compound & symmetry & case & theory & remark & result \\
\hline
diamond cubic silicon & Fd$\bar{3}$m & O–N defect pair (O$_\text{i}$–N$_\text{i}$), charge +1, Cs symmetry, local vibrational mode: the 3rd highest of 6 & r2SCAN & - & fraction of the mode's kinetic energy localized on the defect's O atom 0.78; squared amplitude of the normalized mass-weighted eigenvector on a Si atom 1.74 Å from the defect N 0.10; fraction of the mode's kinetic energy localized on the defect's N atom 0.05; squared amplitude of the normalized mass-weighted eigenvector on a Si atom 1.78 Å from the defect O 0.04; angular deviation from ⟨111⟩ of the motion of the oxygen atom in the defect 1 degrees \\
gas-phase reaction SeMePh → SeMe + Ph & - & - & PBE0-D3(BJ) & - & reactant Se-C distance to the leaving group 1.901 Å; total Wiberg-Mayer bond order to the leaving ligand 1.04; relaxed force constant of the bond that breaks 292 N/m; Q$_{Bader}$(L), L = leaving ligand, reactant geometry -0.19 e; electronic dissociation energy with fragments kept at their geometries in the reactant 338 kJ mol⁻¹ \\
Ni(dmap)2 + H → Ni(CH$_{3}$N(CH$_{2}$)CH$_{2}$CH(CH$_{3}$)O)(dmap) + H$_{2}$ (abstraction, gas phase) & - & dmap: 1-dimethylamino-2-propoxide & PW6B95-D3(BJ)//ωB97X-D3(BJ) & the same calculation in ωB97M-V missed its lab check on activation energies; spin-contaminated & doublet TS enthalpy relative to isolated reactants (T = 298 K) 18.3 kJ mol⁻¹ \\
a-HfO$_{2}$ with an OH site density of 6.7 sites/nm² & - & reaction [C4H9O3P]H* + HfI4 → [C4H9O3P]HfI3* + HI at a full inhibitor layer of butylphosphonic acid (bound by BuPO3H2 + OH* → PC4H10O3* + H2O; 3.3 per nm²), less one molecule per cell,, in-plane cell area 1.19 nm² & HSE06-D3(BJ)//r²SCAN+rVV10 & not checked against measurements; one patch of a glass that a learned potential made & TS energy relative to separated reactants -0.97 eV; activation barrier relative to the adsorbed state 1.06 eV; energy of the adsorbed products relative to the separated reactants -2.37 eV; reaction energy from the separated reactants to the separated products -1.50 eV \\
antipolar orthorhombic (Pbca) HfO2 with Ce on 6.25% of the cation sites & - & clamped to the polar phase's (111) plane at -2% biaxial strain, in its own lowest orientation, one quasi-random Hf30Ce2O64 cell & PBEsol & not checked against measurements & shortest pseudocubic lattice parameter 4.993 Å; intermediate pseudocubic lattice parameter 5.036 Å; pseudocubic long-axis length 5.196 Å \\
Si-O bond cleavage in Si(OH)$_{3}$-OH by H$_{2}$SO$_{4}$ in aqueous solution & - & 3 additional explicit water molecules, 1 M preassociated etchant, associative pathway & PBE0-D3(BJ)/SMD//B3LYP-D4 & this method missed its lab check & maximum Gibbs energy rise from the reactants or any minimum to a later transition state at 25 °C 50.8 kJ mol⁻¹; log10 k (Eyring, per bond, k in s⁻¹, 25 °C, 1 M preassociated etchant) 3.9 \\
clean TiN(100) & - & bis(ethylbenzene)molybdenum adsorbed on a full inhibitor layer of butanethiol (bound by BuSH → C4H9S* + ½ H2; 5.6 per nm²), less one molecule per cell,, in-plane cell area 1.78 nm² & transition-state theory on rev-vdW-DF2//r²SCAN+rVV10 & not checked against measurements; a structure isn't fully relaxed; its electronic state is in doubt; the reference layer relaxed to a lower form; with estimated vibrations & log10 of the molecular desorption rate constant in s⁻¹ at 150 °C 12.1 \\
phosphosilicate glass with one P to eight Si (modelled as Si32P4O74) & - & one Ar atom, at one cell's bottleneck, in a ring of 11 Si, 1 P and 12 O atoms, centred 2.11 Å from the nearest atom of the undisturbed glass, closest contact Ar to O 2.59 Å, at the transition state & r²SCAN+rVV10 & the glass is a bond-switching model & Bader topological charge of Ar 0.00 e; Δr$_{max}$ of the host atoms 0.64 Å; deformation energy of the glass 0.55 eV \\
amorphous SiO2 with 4.1 Si-CH3 per nm² & - & C atom (in C4H10Al; bonded to 2 H, C and Al; one of 2 alike) of reacted AlEt3 (split into C4H10Al (on O) and C2H5 (on Si)), coverage 0.69 per nm² & PBEsol ΔSCF on r²SCAN+rVV10 geometries & not checked against measurements; one small patch, and a learned potential made the glass; other products may be lower & XPS chemical shift of C 1s with respect to C bound to 2 H, C and Al in gaseous triethylaluminium -0.29 eV \\
a-InGaZnO$_{4}$ (low density, 5.24 g/cc) & - & Zn atom (bonded to 4 O and 1 H; to 4 O without the defect; 1.94 Å from the defect) at an O vacancy holding one H (charge -1; as H on metal; the missing O was bonded to 1 In, 2 Ga and 1 Zn; nearest metals Zn at 1.6 Å, In at 2.0 Å, Ga at 2.3 Å, In at 3.2 Å and Ga at 3.4 Å) & LAK on r²SCAN geometries & such values missed their lab check; a learned potential made the glass; it may ionize in a larger cell; metals trap two of the electrons, and in HSE06 such forms are almost never as stable as charge +1 & electric quadrupole interaction constant C_Q(⁶⁷Zn) 39.7 MHz \\
atomic F on the (10$\bar{1}$0) surface of AlN whose topmost Al and N atoms each carry one OH and one H, respectively & - & 1.08 adsorbates per nm² & HSE06-D3//r²SCAN+rVV10 & not checked against measurements; the surface is metastable, as it has a lower form; a bond of the surface opens & E$_{slab}$+ads − E$_{slab}$ − E$_{ads}$,free -1.75 eV; energy of adsorption from half an isolated F$_{2}$ molecule -0.98 eV \\
amorphous Si$_{3}$N$_{4}$ with 4.3 NH$_{2}$ and 4.3 NH per 100 Å² of surface & - & reaction N-H* + Hf(NMe2)4 → N-Hf(NMe2)3* + HNMe2 (Hf(NMe2)4 = tetrakis(dimethylamido)hafnium) at a full inhibitor layer of acetylacetone (enol) (bound by Hacac + NH2* → C5H7O2* + NH3; 3.4 per nm²), 1.16 nm² surface unit cell, gas-phase pressure of 10 Pa & transition-state theory on rev-vdW-DF2//r²SCAN+rVV10 & not checked against measurements; from a constrained structure, not a true saddle; its edge-sharing tetrahedra may be unusually reactive; one patch of a glass that a learned potential made; the slab has a lower form; with estimated vibrations & log10[k(250 °C)/s⁻¹] for the adsorbed precursor state reacting -44.7 \\
hydroxylated (0001) surface of α-Al$_{2}$O$_{3}$ at a bridging OH coverage of 15.3 nm⁻² & - & band of the Al-O stretch of OH bonded to two Al (mixed with the bend of OH bonded to two Al; 2 modes per cell) at the reacting site after the step O-H* + O-MoF5* → (O)2MoF4* + HF (earlier: MoF6 binds at O-H and loses F as HF), 1.4 nm² per periodic cell & r²SCAN+rVV10 & such values missed their lab check in r2SCAN+rVV10; the product may have lower forms; less sure, as it couples to atoms that were held & harmonic vibrational frequency of the band's lowest mode 701 cm⁻¹; maximum harmonic wavenumber among the band's modes 713 cm⁻¹ \\
Mo(NH$_{2}$)Br$_{3}$* → Mo(NH$_{2}$)Br$_{2}$* + Br* on the Mo/N-terminated β-Mo$_{2}$N(001) surface & - & - & rev-vdW-DF2 & this method missed its lab check & activation barrier relative to the adsorbed reactant 0.40 eV \\
non-crystalline In–Ga–Zn oxide with [In]:[Ga]:[Zn] = 1:2:1 & - & O atom (bonded to 1 Ga and 3 Zn; 2.79 Å from the defect) at interstitial H (charge -1; as H on metal; nearest metals Zn at 1.7 Å, Ga at 1.9 Å, Zn at 2.6 Å, Ga at 2.9 Å and In at 3.0 Å) & r2SCAN & such values missed their lab check; a learned potential made the glass; usually not the lowest form at this charge; includes a lasting rearrangement of the glass & C_Q(¹⁷O) 1.91 MHz; EFG tensor asymmetry 0.84 \\
layer-ordered yttrium-substituted ZrO$_{2}$ in the polar oIII phase (Pca2_1, 12.5 cat.% dopant filling consecutive cation planes in turn normal to a, compensated by V_O on 3.12% of the O sublattice) & - & stress-free Zr$_{28}$Y$_{4}$O$_{62}$ cell, monodomain, 1 = long axis, 3 = polarization direction with fluorite as the nonpolar reference & r²SCAN+rVV10 & not checked against measurements; the polar phase is strongly distorted & stiffness matrix element C11 331 GPa; stiffness matrix element C22 398 GPa; stiffness matrix element C33 384 GPa; stiffness matrix element C23 127 GPa; stiffness matrix element C13 106 GPa; stiffness matrix element C12 125 GPa \\